- O vacancy with 2 added F near the a-SiO2/a-InGaZnO4 interface (model 2), at a depth of 1.8 Å in amorphous SiO2 from interface 2: HSE06 (remark: one site in one model; shallow levels aren't counted) stable charge across the gap of amorphous InGaZnO4 0.00 e